Calculated properties

## hydroxylated rutile SnO2(110), with 4.7 terminal OH and 4.7 bridging OH per nm², C atom (in C2H5Zn; bonded to 3 H and C) of the adsorbed product of the step O-H* + ZnEt2 → O-ZnEt* + C2H6, coverage 0.78 per nm²
r2SCAN ΔSCF on r2SCAN+rVV10 geometries results
remark: not checked against measurements; the product may have lower forms
C 1s binding energy shift vs. C bonded to 3 H and C in gas-phase DEZ: -0.91 eV
initial-state part of the C 1s shift (relative to C bonded to 3 H and C in gaseous ZnEt2): 0.11 eV
final-state (screening) part of the C 1s shift relative to C bonded to 3 H and C in gaseous ZnEt2: -1.02 eV

## reaction Hf(CH3O)(MeCp)2(NH3)* → Hf(CH3O)(MeCp)2* + NH3* on Hf/N-terminated HfN(100)
harmonic transition-state theory on r2SCAN+rVV10//rev-vdW-DF2 results
remark: the same calculation in rev-vdW-DF2 missed its lab check on barriers
log10(k_f/s⁻¹) at 200 °C: 0.2
log10(k_f/s⁻¹) at 300 °C: 2.4
log10(k_f/s⁻¹) at 400 °C: 3.9
lg(k_rev/s⁻¹) at 300 °C, site-normalised, unit coverages: -4.2

## Al vacancy near the Si₃N₄/Al₀.₂₅Ga₀.₇₅N interface, polar faces of Al₀.₂₅Ga₀.₇₅N, 3.9 Å into the Al0.25Ga0.75N from interface 2, the N face, (000-1), of Al0.25Ga0.75N against Si3N4, at a site bonded to 4 N, Fermi level at the VBM of Al0.25Ga0.75N, against fcc Al
HSE06 results
remark: one site in one model; the defect moves or rebonds away from this site; a hybrid's energy for a metal is a doubtful reference; not checked against measurements
formation energy, charge state +3: 6.29 eV
formation energy, charge state +2: 7.40 eV

## amorphous In-Ga-Zn oxide (In:Ga:Zn = 1:2:1), Ga atom (bonded to 4 O; 3.28 Å from the defect) at an O vacancy holding one H (charge +1; as H on metal; the missing O was bonded to 1 In and 2 Ga; nearest metals Ga at 1.7 Å, In at 2.7 Å, Ga at 2.9 Å, Ga at 3.0 Å and Zn at 3.1 Å)
r2SCAN results
remark: such values missed their lab check; a learned potential made the glass
C_Q(⁷¹Ga): 17.6 MHz
quadrupolar asymmetry: 0.59

## adsorbate-free Ir(111), band of the C-H stretch of CH bonded to two C and Pt (2 modes per cell) at the reacting site after the step Pt(MeCp)Me3 → Pt(MeCp)Me2* + Me*, A_cell = 1.0 nm²
r2SCAN+rVV10 results
remark: such values missed their lab check in r2SCAN+rVV10; other bonds also changed, which the equation doesn't show; the product may have lower forms
harmonic vibrational frequency of the band's lowest mode: 3181 1/cm
highest harmonic normal-mode frequency within the band: 3198 1/cm

## adsorbate-free W(110), reaction Pt(MeCp)Me3 → Pt(MeCp)Me2* + Me* (dissociative adsorption), lateral cell area of 1.13 nm²
RPBE//r2SCAN+rVV10 results
remark: r2SCAN+rVV10 missed its lab check on barriers; a barrierless path may exist; a higher saddle may lie on the way; crowded by its periodic images
E_TS − E(separated reactants): -0.87 eV
reverse activation barrier E_a(rev): 1.55 eV

## dissociation of adsorbed SiH₄ into adsorbed SiH₃ and H on the I-covered, Si-terminated NbSi₂(101̄2) surface (5.2 I nm⁻²), lateral cell area: 1.53 nm²
rev-vdW-DF2 results
remark: this method missed its lab check on clean surfaces' barriers; the layer rearranges into a higher form than its reference, and a lower one may exist; an adsorbed state may be short-lived; the surface itself rearranges
reverse activation energy relative to the separately adsorbed products: 0.74 eV

## monoclinic HfO2 [P21/c], interstitial W, net spin 1 μB at charge +5 and 0 μB at charge +4
r2SCAN results
remark: the spin is unsure; an unsure charge correction; such barriers missed their lab check, and real ones can be far lower
classical thermal barrier for electron capture from the 1D configuration-coordinate model, starting charge state +5: 2.21 eV
electron capture barrier from Marcus theory (initial charge state +5): 2.11 eV

## ordered Hf₀.₅Zr₀.₅O₂ [Pc, #7], Sc_Hf–N_O, polar orthorhombic phase, Hf and Zr in alternate (001) planes, charge +3, spin 1/2, on the O site with 2 Hf and 1 Zr at a mean 2.11 Å, about C1 symmetry, nucleus: Zr with 7 O at 2.09 to 2.31 Å, 3.06 Å from the atom with the most spin
PBEsol on HSE06 geometries results
remark: the isotropic part lacks core polarization
anisotropic component (A∥ − A_iso)/2 of the ⁹¹Zr hyperfine tensor: -4.02 MHz

## amorphous In-Ga mixed oxide with a molar In-to-Ga ratio of 1:5, Ga atom (bonded to 5 O at 1.85 to 2.32 Å), quenched structure 5, no defects
r2SCAN with semicore states results
remark: such values missed their lab check; a learned potential made the glass
C_Q(⁷¹Ga): -31.7 MHz

## vacancy on the C site near the Al₂O₃-on-4H-SiC(0001) interface, in 4H-SiC, 4.0 Å from Si-face Al₂O₃/4H-SiC(0001) interface 1, site coordinated by 4 Si
HSE06 results
remark: one site in one model
integrated spin density in charge state +2: 0.00 μ_B
shortest Si–Si internuclear distance across the vacancy with defect charge q = +2: 3.26 Å

## tungsten diselenide [P6₃/mmc, #194], 2H phase, sheared along [21̄1̄0] on (0001), remaining stresses zero
r2SCAN+rVV10 results
minimum W–Se distance at maximum stress among atoms that are neighbors in the unstrained crystal: 2.53 Å
length of the longest original W–Se bond at the stress maximum: 2.53 Å

## amorphous In-Ga mixed oxide with a molar In-to-Ga ratio of 2:1, Ga atom (bonded to 5 O at 1.85 to 2.13 Å), quenched structure 4, no defects
LAK on r2SCAN geometries results
remark: such values missed their lab check; a learned potential made the glass
C_Q(⁷¹Ga): -13.5 MHz

## Ru impurity at the Σ7 (321)[1̄11] symmetric tilt grain boundary of face-centered cubic Cu, 0.96 nm² per solute atom
PBEsol results
remark: only its sign in r2SCAN was checked against measurements
Rice-Wang change in work of separation per solute atom, solute left in its as-cleaved position (negative if embrittling): 0.55 eV

## α-In₂Se₃-like monolayer In₂Te₃, in a form with sixfold metals and the middle anion off-centre, on its own relaxed lattice
PBEsol results
remark: not checked against measurements; the gap closes away from the polar form, so it's sensitive to the k-mesh
total energy referenced to the polar state: 1.53 meV per 5-atom cell

## amorphous In-Zn mixed oxide with a molar In-to-Zn ratio of 1:2, O atom (bonded to 1 In and 3 Zn; 3.02 Å from the defect) at an O vacancy holding one H (charge -1; as H on metal; the missing O was bonded to 4 Zn; nearest metals Zn at 1.8 Å, Zn at 1.8 Å, Zn at 2.0 Å, Zn at 2.1 Å and Zn at 2.9 Å)
r2SCAN results
remark: not checked against measurements; a learned potential made the glass; it may ionize in a larger cell; metals trap two of the electrons, and in HSE06 such forms are almost never as stable as charge +1; without the cell's charged background, about 0.2 eV higher per unit of positive charge; with the core hole its sign may differ
initial-state ΔBE(O 1s) vs. the O mean in the defect-free film: 0.35 eV
initial-state ΔBE(O 1s) vs. the same atom without the defect: 0.10 eV

## diamond (carbon), Hf_C, lowest-energy configuration for each charge state
r2SCAN results
remark: one charge would lose its carrier to a band
E(0/-) - E_VBM: 4.37 eV
d(E_T − E_V)/dp, 0/-1 level: 4 meV/GPa
pressure coefficient of the depth of the (0/-1) charge transition level below the conduction band edge: 1 meV/GPa

## Ho-doped polar orthorhombic HfO₂ (Pca2₁) with Ho on 12.5% of cation sites and charge-compensating vacancies on 3.12% of O sites, mechanically free, single SQS configuration Hf₂₈Ho₄O₆₂, uniform polarization flip, spacer layers turn polar and polar layers turn into spacers
PBEsol results
remark: the same calculation in r2SCAN+rVV10 missed its lab check; real films switch at far lower fields
intrinsic coercive field from the maximum slope of the switching path, forward: 8.9 MV/cm
intrinsic coercive field from max. dE/dP along the path, backward switching: 3.2 MV/cm

## adsorbate-free Mo(110), band of the rock of CH3 bonded to three Mo (the higher in wavenumber of 2 such; one mode per cell) at the reacting site after the step NMe2* → NMe* + CH3* (earlier: NMe2 is adsorbed alone), A_cell = 1.1 nm²
r2SCAN+rVV10 results
remark: such values missed their lab check in r2SCAN+rVV10; the product may have lower forms
ν̃_harm: 577 1/cm
harmonic wavenumber after deuteration (H → D): 431 1/cm

## Ge(100)-(2×1) with one OH and one H coadsorbed on each dimer in a non-alternating arrangement along the row, surface Ge atom (bonded to H and 3 Ge; 1.6 Å below the adsorbate-free surface's top heavy atom) beside reacted SiH2Cl2 (split into Cl2H2OSi (with OH from the slab, with no bond to the surface) and H (on Ge)), θ = 0.78 nm⁻²
HSE06 ΔSCF on r2SCAN+rVV10 geometries results
remark: its lab check passed, but had no case like this; a 3p hole stands in for the 3d one; other products may be lower
binding energy E_b of the germanium 3d5/2 level with respect to the vacuum level of the surface without adsorbates (calibrated to one measured line): 34.07 eV
Ge 3d5/2 CLS relative to the substrate component: 0.12 eV

## CH₂CCH* → CH₂CC* + H* on η2-CuAl(001) (Al/Cu-terminated, axis convention b < c < a)
optB88-vdW//rev-vdW-DF2 results
remark: the same calculation in rev-vdW-DF2 missed its lab check
activation barrier relative to the adsorbed reactant: 1.26 eV

## a single Pb adatom on Au(100)
r2SCAN+rVV10 results
remark: this method missed its lab check on barriers
hopping barrier along the easiest diffusion direction: 0.598 eV
activation energy for adatom exchange with a surface atom: 0.386 eV

## gaseous Ga(hfac)3, from the P21/c crystal, 4 f.u. per primitive cell, hypothetical, assumed isostructural with the Cr analogue
rev-vdW-DF2 results
lowest harmonic vibrational wavenumber: 7 1/cm

## bare Ti(0001) substrate, ordered monolayer of the phosphonic acid C18H39O3P (R-PO(OH)2 → RPO3H* + ½ H2, R = octadecyl)
BEEF-vdW on rev-vdW-DF2 geometries results
remark: this kind of calculation missed its lab check; r2SCAN+rVV10's magnetism here may be an artefact; at one density or more, without spin, though the layer may be magnetic; at one density or more, a packing that reacted further is lower, so the layer may not last; at one density or more, a packing with broken molecules is lower, so the layer may not last
surface coverage that minimizes the energy per molecule (out of 3.37, 3.85 and 4.49): 3.37 molecules/nm²